Simulation summary

compound & symmetry & system & functional & remark & result & expt. \\
\hline
Ag13In3 & Amm2 & - & HISS & - & theoretical energy gap 0.00 eV & - \\
YAuPd4 & F-43m & - & DFT-HSE06 & - & formation energy per atom -0.71 eV atom⁻¹ & - \\
AlAs6Be2GaSi2 & P1 & - & DFT-r2SCAN & - & hole effective mass (harmonic mean over directions) 0.281 m_0 & - \\
Ag5Al4 & P-1 & +0.75% [001] uniaxial strain & EAM (force field) & - & strain energy 0.277 meV atom⁻¹; uniaxial tensile stress (negative in compression) 0.688 GPa & - \\
Y2Fe2In & Cmmm & - & DFT-r2SCAN & - & density of states N(E) averaged over approximately EF ± 0.2 eV 0.801 states/eV per atom & - \\
Ga2S2Te & I4_1md & +1% [100] uniaxial strain & SevenNet-l3i5 (machine-learned potential) & - & volume 27.3 A^3/atom & - \\
MgCu5O6 & P4mm & at 3 GPa & r2SCAN+rVV10 & - & volume 10.9 A^3/atom & - \\
HfO8Zr3 & C222 & in the HfTi3O8 lattice & DFT-PBEsol & - & theoretical min. direct gap 4.178 eV & - \\
MgCdZn4Se6 & Cm & - & DFT-HSE06 & - & volume 24.6 A^3/atom & - \\
Ni7Ta2 & C2/m & - & DFT-PBEsol & - & density of states N(E) averaged over approximately EF ± 0.2 eV 0.696 states/eV per atom & - \\
Cs2HgK2Sb2 & R-3m & - & DFT-r2SCAN & - & stiffness matrix element C13 6.87 GPa; stiffness matrix element C33 30.73 GPa; stiffness matrix element C44 1.34 GPa; VRH Poisson's ratio 0.357; polycrystalline longitudinal sound velocity 2.116 km/s; shear sound speed (polycrystalline) 0.997 km/s & - \\
CdHgS2 & Pna2_1 & -1.5% equibiaxial strain in (001) & DFT-PBEsol & - & strain energy 3.330 meV atom⁻¹; average in-plane normal stress (+ tensile, − compressive) -1.423 GPa & - \\
IrMnRuTi & P-43m & - & PET-OMat-S (machine-learned potential) & - & K0 208 GPa & - \\
Gd3AlO & P-4m2 & at 6 GPa & DFT-HSE06 & - & theoretical energy gap 0.00 eV & - \\
Ni2In-type Mn2Sn & - & spins antiparallel between neighbouring (11-20) planes & r2SCAN-L & - & net spin moment 0.00 μ_B/atom & Mn2Sn (P63/mmc): saturation moment per atom = 0.9 μB \\
C18H12N4 & P-1 & under 1.5 GPa pressure & HSE06+D3 & - & theoretical energy gap 2.16 eV & - \\
Co3Fe3Pd2 & P4mm & under 6 GPa pressure & DFT-r2SCAN & - & net spin moment 1.85 μ_B/atom & - \\
As6Ca4Cu8GaGe & I-42m & - & DFT-PBEsol & doubtful & density of states N(E) averaged over approximately EF ± 0.4 eV 0.299 states/eV per atom & - \\
Au2Ge2U & I4/mmm & - & SevenNet-0 (machine-learned potential) & not the ground state & stiffness matrix element C11 29.12 GPa; stiffness matrix element C12 167.3 GPa; stiffness matrix element C13 86.83 GPa; stiffness matrix element C33 126.9 GPa; stiffness matrix element C44 16.63 GPa & - \\
Be4CdSTe6Zn2 & Cm & - & DFT-r2SCAN & - & average of the 4 shortest interatomic distances from the Be site 2.430 angstrom & - \\
TiRh & P4/mmm & -2% biaxial strain in the (001) plane & DFT-r2SCAN & - & εzz (z normal to the (001) plane) 2.205 % & - \\
Ge5O12Si & Cm & under 6 GPa pressure & GW (G₀W₀@HSE06) & - & theoretical min. direct gap 7.355 eV & - \\
AlGa2N3 & Cm & - & DFT-PBEsol & - & theoretical density 5.214 g/cc; average nearest-neighbor distance ⟨dNN⟩ 1.916 angstrom; a-axis lattice constant 11.62 angstrom; cell length b 3.158 angstrom; unit cell dimension c 7.494 angstrom; conventional unit cell angle β 105.1 degrees & - \\
AgAl2Se4 & P-42m & on the lattice of AgAl2Te4 & DFT-HSE06 & - & theoretical energy gap 0.00 eV & - \\